Computed values

r²SCAN+rVV10//rev-vdW-DF2 run on reaction Co(iPr-amd)2(g) + 6 HCHO(g) → Co(s) + 6 C2H2(g) + 4 HCN(g) + 6 CO(g) + 15 H2(g), iPr-amd: N,N'-diisopropylacetamidinate (remark: this method missed its lab check, putting depositions too far uphill) finished: reaction energy (electronic) = 29.99 eV, Gibbs reaction energy at 200 °C, all gases at 1 bar each = 9.91 eV, Gibbs reaction energy at 300 °C, all gases at 1 bar each = 6.53 eV, Gibbs reaction energy at 400 °C, all gases at 1 bar each = 3.12 eV
r²SCAN+rVV10//rev-vdW-DF2 run on Mo5Si3 deposition via 5 Mo(CO)6(g) + 6 SiH3Cl(g) → Mo5Si3(s) + 3 SiCl2(g) + 30 CO(g) + 9 H2(g) (remark: this method missed its lab check, putting depositions too far uphill) finished: reaction energy (electronic) = 27.46 eV, Gibbs reaction energy at 200 °C, all gases at 1 bar each = 5.04 eV, Gibbs reaction energy at 300 °C, all gases at 1 bar each = 0.80 eV, Gibbs reaction energy at 400 °C, all gases at 1 bar each = -3.40 eV
r²SCAN+rVV10//rev-vdW-DF2 run on reaction Mo((CH3)3CN)2(N(CH3)2)2(g) → Mo(s) + 4/3 (CH3)3CNH2(g) + 2/3 CH3C(CH2)CH3(g) + 2 CH3NCH2(g) + 1/3 N2(g) (remark: this method missed its lab check, putting depositions too far uphill) finished: reaction energy (electronic) = 2.02 eV, Gibbs reaction energy at 200 °C, all gases at 1 bar each = -0.68 eV, Gibbs reaction energy at 300 °C, all gases at 1 bar each = -1.19 eV, Gibbs reaction energy at 400 °C, all gases at 1 bar each = -1.70 eV
rev-vdW-DF2 run on ZrF4 + 7/2 [AlI3]2 + 21/2 H2 → ZrAl3 + 4 AlF + 21 HI, with ZrAl3 solid and all other species gaseous (remark: this method missed its lab check, putting depositions too far uphill) finished: reaction energy (electronic) = 27.16 eV, Gibbs reaction energy at 200 °C, all gases at 1 bar each = 19.05 eV, Gibbs reaction energy at 300 °C, all gases at 1 bar each = 17.55 eV, Gibbs reaction energy at 400 °C, all gases at 1 bar each = 16.07 eV
r²SCAN+rVV10//rev-vdW-DF2 run on the reaction 5 TiCl4(g) + 16 Si2Cl6(g) → Ti5Si3(s) + 29 SiCl4(g) (remark: this method missed its lab check, putting depositions too far uphill) finished: reaction energy (electronic) = 0.35 eV, Gibbs reaction energy at 200 °C, all gases at 1 bar each = -3.40 eV, Gibbs reaction energy at 300 °C, all gases at 1 bar each = -4.06 eV, Gibbs reaction energy at 400 °C, all gases at 1 bar each = -4.68 eV
r²SCAN+rVV10//rev-vdW-DF2 run on the reaction Cu(hfac)2(g) + 21/4 O3(g) → Cu(s) + 5/2 CF4(g) + 7/4 CO2(g) + 23/4 CO(g) + 21/4 O2(g) + 2 HF(g), hfac: hexafluoroacetylacetonate (remark: this method missed its lab check, putting depositions too far uphill) finished: reaction energy (electronic) = -16.39 eV, Gibbs reaction energy at 200 °C, all gases at 1 bar each = -24.99 eV, Gibbs reaction energy at 300 °C, all gases at 1 bar each = -26.67 eV, Gibbs reaction energy at 400 °C, all gases at 1 bar each = -28.33 eV
r²SCAN+rVV10//rev-vdW-DF2 run on the reaction WOCl4(g) + 4/3 NH3(g) → W(s) + 2/3 N2(g) + 1/2 O2(g) + 4 HCl(g) (remark: this method missed its lab check, putting depositions too far uphill) finished: reaction energy (electronic) = 5.02 eV, Gibbs reaction energy at 200 °C, all gases at 1 bar each = 2.80 eV, Gibbs reaction energy at 300 °C, all gases at 1 bar each = 2.43 eV, Gibbs reaction energy at 400 °C, all gases at 1 bar each = 2.05 eV
RPBE//rev-vdW-DF2 run on reaction Ti(N(CH3)2)3Cp(g) + 13 AlH(CH3)2(g) → Al3Ti(s) + Al(CH3)2Cp(g) + 9 Al(CH3)3(g) + 3 HCN(g) + 19/2 H2(g) (remark: this method missed its lab check, putting depositions too far uphill) finished: reaction energy (electronic) = -0.64 eV, Gibbs reaction energy at 200 °C, all gases at 1 bar each = -5.99 eV, Gibbs reaction energy at 300 °C, all gases at 1 bar each = -6.96 eV, Gibbs reaction energy at 400 °C, all gases at 1 bar each = -7.93 eV